clean RuAl(110), surface Al atom (bonded to 6 Ru and 3 Al, and to Cl of the adsorbate; level with the adsorbate-free surface's top heavy atom) beside reacted SiHCl3 (split into Cl2Si (on Ru), H (on Ru) and Cl (on Al and Ru)), coverage = 1.00/nm2 by r²SCAN on r²SCAN+rVV10 geometries (remark: other products may be lower) -> Bader charge of Al (ground state) 1.87 e, Bader charge of Al (with the core hole, counting its charge) 0.54 e